First-principles data

Crystal; Case; Functional; Remark; Result
H2 adsorbed on the Ru(0001) surface with 1.3 preadsorbed EtCp ligands per nm²; 1.59 nm² surface supercell; rev-vdW-DF2; an adsorbed state may be short-lived; "shortest interfacial H–Ru bond, adsorbate H to surface Ru 1.72 Å; hydrogen–hydrogen bond length in the adsorbate 0.95 Å"
atom of hydrogen bound to the aluminum-terminated (100) face of RuAl already covered with 22.3 ruthenium atoms per square nanometer; 1.07 nm² surface supercell; rev-vdW-DF2; "the surface itself rearranges; the layer rearranges into a lower form than its reference; the layer is metastable"; shortest interfacial H–Ru bond, adsorbate H to surface Ru 1.79 Å